DFT results

| crystal | space group | functional | C33 [GPa] | C44 [GPa] | C66 [GPa] | experiment |
|---|---|---|---|---|---|---|
| rock-salt LaS | Fm-3m | r2SCAN+D3 | 212 | 23.5 | 23.5 | - |
| galena (PbS) | Fm-3m, #225 | B3LYP | 117 | 22.6 | 22.6 | C44 25 GPa (single crystal) |